Compound  Case  Theory  Remark  Peak interlayer shear stress (out of AbbA CbA stacking) [MPa]
antiparallel heterobilayer of MgBr2 (top) and GaSe (bottom) under the AbbA BaC → AbbA CbA sliding transition  sites lettered from the bottom, anions in capitals, strained to a common lattice  LDA  not checked against measurements  227